First-principles data

compound, symmetry, functional, result
rhombohedral InAsF6, R-3, r²SCAN, density of states effective mass for electrons 1.8 m0; effective density of states in the conduction band at room temperature 6e+19 cm⁻³; energy of the next conduction band above the lowest one 2.10 eV; effective mass of holes 5.1 m0; hole DOS effective mass 15 m0; valence band effective density of states N_v at room temperature 1.4e+21 cm⁻³
rhombohedral LaScO3, R-3c, r²SCAN, density of states effective mass for electrons 2.8 m0; effective density of states in the conduction band at room temperature 1.1e+20 cm⁻³; energy of the next conduction band above the lowest one 0.14 eV; effective mass of holes 1.1 m0; hole DOS effective mass 1.0 m0; valence band effective density of states N_v at room temperature 2.7e+19 cm⁻³
monoclinic LiTaSiO5, C2/c, r²SCAN, density of states effective mass for electrons 3.2 m0; effective density of states in the conduction band at room temperature 1.4e+20 cm⁻³; energy of the next conduction band above the lowest one 0.26 eV; effective mass of holes 3.3 m0; hole DOS effective mass 7.9 m0; valence band effective density of states N_v at room temperature 5.6e+20 cm⁻³
tetragonal Rb3Tl2Cl3F2, I4/mmm, r²SCAN+rVV10, density of states effective mass for electrons 4.3 m0; effective density of states in the conduction band at room temperature 2.2e+20 cm⁻³; energy of the next conduction band above the lowest one 0.00 eV; effective mass of holes 4.0 m0; hole DOS effective mass 7.4 m0; valence band effective density of states N_v at room temperature 5e+20 cm⁻³
spherocobaltite (CoCO3), -, r²SCAN+U, density of states effective mass for electrons 2.8 m0; effective density of states in the conduction band at room temperature 1.2e+20 cm⁻³; separation between the lowest conduction band and the next one of the same spin 1.28 eV; effective mass of holes 3.0 m0; hole DOS effective mass 8.2 m0; valence band effective density of states N_v at room temperature 5.9e+20 cm⁻³
tetragonal Rb2KScF6, -, r²SCAN, density of states effective mass for electrons 0.54 m0; effective density of states in the conduction band at room temperature 9.8e+18 cm⁻³; energy of the next conduction band above the lowest one 0.31 eV; effective mass of holes 25 m0; hole DOS effective mass 31 m0; valence band effective density of states N_v at room temperature 4.2e+21 cm⁻³
rhombohedral Tl4Pm3YS8, R-3m, r²SCAN+rVV10, density of states effective mass for electrons 1.4 m0; effective density of states in the conduction band at room temperature 4.1e+19 cm⁻³; energy of the next conduction band above the lowest one 0.05 eV; effective mass of holes 0.36 m0; hole DOS effective mass 0.38 m0; valence band effective density of states N_v at room temperature 5.9e+18 cm⁻³
orthorhombic BiCuPdS3, P2_12_12_1, r²SCAN, density of states effective mass for electrons 0.93 m0; effective density of states in the conduction band at room temperature 2.2e+19 cm⁻³; energy of the next conduction band above the lowest one 0.38 eV; effective mass of holes 1.3 m0; hole DOS effective mass 3.3 m0; valence band effective density of states N_v at room temperature 1.5e+20 cm⁻³
trigonal Rb3Mn2PdCl9, P-3m1, r²SCAN+U+rVV10, density of states effective mass for electrons 2.4 m0; effective density of states in the conduction band at room temperature 9.5e+19 cm⁻³; separation between the lowest conduction band and the next one of the same spin 0.65 eV; effective mass of holes 7.6 m0; hole DOS effective mass 12 m0; valence band effective density of states N_v at room temperature 1.1e+21 cm⁻³
ErYCl3, C2/m, r²SCAN+rVV10, density of states effective mass for electrons 2.4 m0; effective density of states in the conduction band at room temperature 9.1e+19 cm⁻³; energy of the next conduction band above the lowest one 0.15 eV; effective mass of holes 3.2 m0; hole DOS effective mass 6.6 m0; valence band effective density of states N_v at room temperature 4.3e+20 cm⁻³
monoclinic CsAgYCl5, C2/c, r²SCAN+rVV10, density of states effective mass for electrons 0.68 m0; effective density of states in the conduction band at room temperature 1.4e+19 cm⁻³; energy of the next conduction band above the lowest one 0.52 eV; effective mass of holes 2.6 m0; hole DOS effective mass 2.3 m0; valence band effective density of states N_v at room temperature 8.6e+19 cm⁻³
monoclinic Na3TbHo2S6, C2/m, r²SCAN, density of states effective mass for electrons 1.4 m0; effective density of states in the conduction band at room temperature 4.1e+19 cm⁻³; energy of the next conduction band above the lowest one 0.42 eV; effective mass of holes 1.0 m0; hole DOS effective mass 2.0 m0; valence band effective density of states N_v at room temperature 7.1e+19 cm⁻³